1. CaAu (Pnma, no. 62): r2SCAN plasma frequency 4.09 eV, rms Fermi velocity 5.84 ×10⁵ m/s, resistivity times mean free path 18.4 ×10⁻¹⁶ Ω m², lowest plasma frequency 3.43 eV, highest plasma frequency 4.55 eV, resistivity times mean free path along best axis 15.1 ×10⁻¹⁶ Ω m²
2. KNa2GaO3 (Pnma, no. 62): r2SCAN hole mass (along a) 4.7 m_e, hole mass (along b) 4.9 m_e, hole mass (along c) 11 m_e
3. Na3PaPu3Te8 (R-3m): r2SCAN+rVV10 nearest neighbours (Pa–Te) 3.10 Å, nearest neighbours (Pu–Te) 3.13 Å, nearest neighbours (Na–Te) 3.22 Å
4. Sr2YbSbO6 (P21/c, no. 14): r2SCAN electron effective mass 32.00 m_e